formula  symmetry  system  theory  result
Ba-Au-In compound BaAu3In  I4mm  -  HSE06  DOS near EF (about ±0.2 eV) 0.328 states/eV per atom
Hf-Pd compound Hf2Pd  I4/mmm  -  PBEsol  DOS near EF (about ±0.2 eV) 0.601 states/eV per atom; mean carrier speed at the Fermi energy 4.795 10⁵ m/s
TiAg2Sb  P4/mmm  -  BLYP  DOS near EF (about ±0.2 eV) 0.795 states/eV per atom; mean carrier speed at the Fermi energy 3.042 10⁵ m/s
Ta-V-Mn compound TaVMn  Imma  -  PBEsol  DOS near EF (about ±0.2 eV) 1.058 states/eV per atom; GH 89.33 GPa; Hill-averaged Young's modulus 239.2 GPa; Poisson's ratio (Voigt–Reuss–Hill average) 0.339; speed of sound (longitudinal, polycrystalline) 5.610 km/s; vt (polycrystal) 2.770 km/s
Ti2C  Cmcm  -  OFR2  DOS near EF (about ±0.2 eV) 0.510 states/eV per atom
Cu3Au-type PtNi3  -  (110) biaxial strain, ε = +1%  SCAN  DOS near EF (about ±0.2 eV) 0.682 states/eV per atom; mean carrier speed at the Fermi energy 4.080 10⁵ m/s; spin polarization near EF -51.50 %; maximum local spin moment 0.993 μB
Au-Pt-Zn compound AuPt2Zn  I-4m2  (001) biaxial strain, ε = -3%  r²SCAN+D3(BJ)  DOS near EF (about ±0.2 eV) 0.637 states/eV per atom; mean carrier speed at the Fermi energy 4.386 10⁵ m/s; strain energy 14.14 meV atom⁻¹; avg. in-plane stress (+ = tension) -5.121 GPa
KCu4P3 (potassium copper phosphide)  R-3m  -  BLYP  DOS near EF (about ±0.2 eV) 0.462 states/eV per atom
Au3GaAlSb5 (gold gallium aluminum antimonide)  R3m  same cell size and shape as In3GaAlSb5  PBEsol  DOS near EF (about ±0.2 eV) 0.600 states/eV per atom
Cu3AsS4  P-43m  -  PBEsol  DOS near EF (about ±0.2 eV) 0.308 states/eV per atom
Zn-Au-Sn compound ZnAu2Sn  Fm-3m  same cell size and shape as MgAu2Sn  PBEsol  DOS near EF (about ±0.2 eV) 0.399 states/eV per atom; mean carrier speed at the Fermi energy 11.38 10⁵ m/s; intraband plasma frequency ωp (isotropic average) 8.766 eV; orientationally averaged ρλ figure of merit 7.755 10⁻¹⁶ Ω m²
V2AlC MAX phase  -  uniaxial strain ∥ [11-20]: -3%  r2SCAN  DOS near EF (about ±0.2 eV) 0.519 states/eV per atom; strain energy 11.09 meV atom⁻¹; longitudinal stress in uniaxial tension (+) or compression (−) -10.03 GPa
β-Sn  -  (100) biaxial strain, ε = +0.8%  OFR2  DOS near EF (about ±0.2 eV) 0.463 states/eV per atom; mean carrier speed at the Fermi energy 12.56 10⁵ m/s; strain energy 0.611 meV atom⁻¹; avg. in-plane stress (+ = tension) 0.642 GPa
ZrCo2P2  P-3m1  +3% uniaxial strain along [11-20]  LDA  DOS near EF (about ±0.2 eV) 0.841 states/eV per atom
SrYSi4 (strontium yttrium silicide)  I-4m2  -  optB88-vdW  DOS near EF (about ±0.2 eV) 0.305 states/eV per atom
CaZrZnGa  F-43m  -  HSE06  DOS near EF (about ±0.2 eV) 0.582 states/eV per atom; mean carrier speed at the Fermi energy 4.496 10⁵ m/s